DFT results

crystal & case & theory & remark & result \\
\hline
SiH4* dissociation into SiH3* and H* on Si-terminated TaSi2(10-12) with 6.5 preadsorbed I atoms per nm² & 1.53 nm² cell & r2SCAN+rVV10//rev-vdW-DF2 & the same calculation in rev-vdW-DF2 missed its lab check on clean surfaces' barriers; the surface itself rearranges; the layer rearranges into a higher form than its reference, and a lower one may exist; an adsorbed state may be short-lived; the barrier may be far too high, as the path may not begin at the reactant's lowest pose; the search may have missed a lower arrangement of the layer; getting through the layer probably has a higher barrier & reverse activation barrier from the separately adsorbed products 0.26 eV \\
(101) face of α-cristobalite (SiO2) bearing 4.9 single silanols (≡Si–OH) per square nanometre & reaction O-H* + Si2Cl6 + NMe3 → O-Si(SiCl3)Cl2* + NMe3·HCl (first ligand exchange; SiCl3 = trichlorosilyl), 1.63 nm² cell & r2SCAN+rVV10 & not checked against measurements & co-adsorption energy of both molecules before reaction (negative if bound) -1.52 eV; reaction energy (from the separated reactants to the separated products, at the best site found) -1.46 eV \\